Simulation summary

Task: estimate the r²SCAN+rVV10 result for the reaction C6H5S* + H* → PhSH at a full inhibitor layer of benzenethiol (bound by PhSH + OH* → C6H5S* + H2O; 2.7 per nm²) on amorphous Al₂O₃ with 7.2 OH/nm² (surface cell area 1.11 nm²) (remark: one patch of a glass that a learned potential made; the reference surface relaxed to a lower form; the slab has a lower form).
Answer: Bader charge on the reacting Al atom in the transition state 2.57 e, Bader charge on the reacting O atom in the transition state -1.58 e, Bader charge on the reacting H atom in the transition state 0.42 e and Bader charge on the reacting S atom in the transition state -0.45 e